DFT results

crystal, space group, functional, 1/α at 30.4 nm (TDDFT) [nm], 1/α at 58.4 nm (TDDFT) [nm], TDDFT reflectance at 30.4 nm [%], TDDFT reflectance at 58.4 nm [%]
intermetallic Co3Pt7, C2/m, DFT (r2SCAN), 10.2, 4.5, 2.64, 20.5
rubidium carbide (RbC6), P6_3/mmc, DFT (r2SCAN), 32.3, 6.4, 1.11, 13.0
GdAu, Pm-3m, DFT (r2SCAN), 14.9, 15.4, 1.29, 2.3
platinum aluminum antimonide (Pt5AlSb), P4/mmm, DFT (r2SCAN), 11.0, 6.6, 1.85, 15.4
calcium aluminum phosphide (CaAl2P2), P6_3/mmc, DFT (r2SCAN), 50.3, 66.7, 0.54, 2.5
Ag2FeSiSe4, Pmn2_1, DFT (r2SCAN), 40.0, 17.6, 0.22, 4.8
MgMoO4·H2O, P-1, DFT (r2SCAN), 22.7, 10.6, 0.38, 5.7
gadolinium telluride (GdTe3), Cmcm, DFT (r2SCAN), 31.0, 49.8, 0.24, 2.08